DFT results

- interstitial C at the Σ5 (310)[001] symmetric tilt grain boundary in bcc Mo, one C atom per 0.31 nm² of boundary, pulled along its normal at 0 K with the lateral lattice held, 52-site bicrystal 5.2 Å across at its narrowest with boundaries 13 Å apart, strain counted from the clean bicrystal's length, tension positive: RPBE normal stress (at 13.5% strain) 25.7 GPa
- (112)[1-10] symmetric tilt grain boundary in C11b WSi2, loaded normal to the GB at 0 K, lateral dimensions fixed, 42-site bicrystal, minimum width 4.5 Å, GB spacing 14 Å, 450 eV cutoff, strain relative to the clean bicrystal length, tension positive: DFT (r2SCAN) normal stress (at 0% strain) 0.0 GPa, normal stress (at 3% strain) 11.5 GPa, normal stress (at 6% strain) 19.5 GPa, normal stress (at 9% strain) 23.6 GPa, normal stress (at 9.75% strain) 22.8 GPa, normal stress (at 10.5% strain) 22.3 GPa
- a perfect crystal of fcc Cu, pulled normal to (320) at 0 K with the lateral lattice held and no shear, in its smallest cell, which allows no slip, tension positive: DFT-PBEsol normal stress (at 0% strain) 0.0 GPa, normal stress (at 3% strain) 6.4 GPa, normal stress (at 6% strain) 11.3 GPa, normal stress (at 9% strain) 15.1 GPa, normal stress (at 12% strain) 17.6 GPa, normal stress (at 15% strain) 19.3 GPa